| crystal | space group | system | functional | remark | result |
|---|---|---|---|---|---|
| amorphous SiO2 with an orthorhombic Hf0.5Zr0.5O2(100) overlayer | - | Zr atom (bonded to 6 O at 2.03 to 2.49 Å and 1 N at 2.06 Å; bonded to the added N; 1.4 Å into the orthorhombic Hf0.5Zr0.5O2 from the interface) at an O vacancy with added N (charge -1; 0.3 Å into the orthorhombic Hf0.5Zr0.5O2 from the interface) in a stack | PBEsol ΔSCF on HSE06 geometries | atoms' shifts narrowly missed their lab check; one small model of the interface; the alloy is an ordered stand-in | zirconium 3d binding-energy shift relative to the mean line inside defect-free orthorhombic Hf0.5Zr0.5O2 -0.53 eV; ground-state part of the Zr 3d core-level binding-energy shift vs. the average line in pristine orthorhombic Hf0.5Zr0.5O2 -0.55 eV; core-hole screening contribution to the Zr 3d BE shift, referenced to the average over interior sites of defect-free o-Hf0.5Zr0.5O2 0.02 eV |
| amorphous ZrO2 sandwiched between TiN(001) electrodes with 5.2 additional O atoms/nm² | - | Zr atom (bonded to 5 O at 2.08 to 2.18 Å, 1 F at 2.24 Å and 1 N at 2.73 Å; bonded to the added F; 2.7 Å into the amorphous ZrO2 from the electrode's outer plane) at F on O's site (1.9 Å into the amorphous ZrO2 from the electrode's outer plane) in a stack | LAK ΔSCF on r²SCAN geometries | atoms' shifts narrowly missed their lab check; one small model of the interface; a final state screened by an electron from the metal, up to 1 eV under the poorly screened one; without the defect, a final state screened by an electron from the metal, up to 1 eV under the poorly screened one | XPS binding-energy shift of Zr 3d from the same atom's defect-free value 0.13 eV |
| cubic Sc2O3 | Ia-3 | Zr on Sc's site next to a vacancy of O, charge -1, on the Sc site with 6 O at 2.08 to 2.16 Å, atom: Zr with 5 O at 2.08 to 2.29 Å, part of the defect | HSE06 ΔSCF on r²SCAN geometries | such values missed their lab check, which had only other elements | Zr 3d XPS chemical shift vs. Zr on the Sc site (q = +1) -2.94 eV |
| baddeleyite-type HfO2 | - | nearest-neighbor Ca_Hf–Zr_Hf pair, charge -2, atom: Zr with 7 O at 1.96 to 2.30 Å, part of the defect | HSE06 ΔSCF on r²SCAN geometries | such values missed their lab check, which had only other elements | Zr 3d XPS chemical shift vs. Zr on the Hf site (q = 0) -0.62 eV |
| ZrO2 on Al2O3 (both amorphous) | - | Zr atom (bonded to 6 O at 1.94 to 2.49 Å; 2.6 Å from the defect's centre; 0.5 Å into the amorphous ZrO2 from the interface) at an O vacancy (charge +2; 2.0 Å into the amorphous Al2O3 from the interface) in a stack | HSE06 ΔSCF | atoms' shifts narrowly missed their lab check; one small model of the interface; includes a wider rearrangement of the stack | XPS binding-energy shift of Zr 3d from the same atom's defect-free value 0.43 eV |
| baddeleyite (ZrO2) | - | nearest-neighbor Y_Zr–H_i pair, charge 0, atom: Zr with 7 O at 2.09 to 2.20 Å and 1 H at 2.36 Å, 2.4 Å from the defect | PBEsol ΔSCF on r²SCAN geometries | such values missed their lab check, which had only other elements | Zr 3d XPS chemical shift relative to the defect-free host 0.14 eV |
| ordered Hf0.5Zr0.5O2 | Pc | nearest-neighbor Ta_Hf–H_i pair, polar orthorhombic phase, Hf and Zr in alternate (001) planes, charge 0, atom: Zr with 7 O at 2.05 to 2.36 Å and 1 H at 2.15 Å, 2.2 Å from the defect | PBEsol ΔSCF on r²SCAN geometries | such values missed their lab check, which had only other elements | Zr 3d XPS chemical shift relative to the defect-free host -0.02 eV |